Calculated properties

Within PBEsol+DMFT, fluorite-type cobalt disilicide (space group Fm-3m, No. 225) is found to have a highest long-lived on-site d-electron moment in the paramagnetic (PM) phase of 0.000 Bohr magnetons and a maximum equal-time d-shell moment of 1.273 Bohr magnetons.